Compound & System & Method & Minimum Al–Mo separation [Å] & Shortest Al–Al interatomic distance [Å] & net Bader charge of the Al solute atom [e] & GB expansion along the plane normal, referenced to the clean GB [Å] \\
\hline
aluminum at the Σ17 (530) symmetric grain boundary with tilt axis [001] in body-centred cubic molybdenum & dopant on Mo site, 3.46 dopant atoms/nm² & r2SCAN & 2.71 & 3.15 & 0.86 & -0.01 \\